{"compound": "unsupported (011) nanosheet comprising 8 cationic layers of orthorhombic Pca21-Hf₀.₅Zr₀.₅O₂", "system": "P along c, Hf and Zr ordered on alternate planes, 3 NH substituted for as many O per 37 Å² on each face", "method": "HSE06 on r2SCAN+rVV10 geometries", "remark": "not checked against measurements; it may have no barrier to the lower form; sensitive to the arrangement of H; only metastable", "vacuum level at the polarization's positive face minus that at its negative face [eV]": -0.82}
{"compound": "unsupported (011) nanosheet comprising 8 cationic layers of orthorhombic Pca21-HfO₂", "system": "polar axis [001], HCl-covered surfaces (1 HCl/37 Å² each)", "method": "r2SCAN+rVV10", "remark": "not checked against measurements; it may have no barrier to the lower form; sensitive to the arrangement of H; only metastable", "vacuum level at the polarization's positive face minus that at its negative face [eV]": -2.32}
{"compound": "unsupported (011) nanosheet comprising 12 cationic layers of orthorhombic Pca21-ZrO₂", "system": "spontaneous polarization along c, positive termination takes up 1 OH⁻ and negative termination 1 H⁺, both per 38 Å²", "method": "r2SCAN on r2SCAN+rVV10 geometries", "remark": "not checked against measurements; sensitive to the arrangement of H", "vacuum level at the polarization's positive face minus that at its negative face [eV]": 1.26}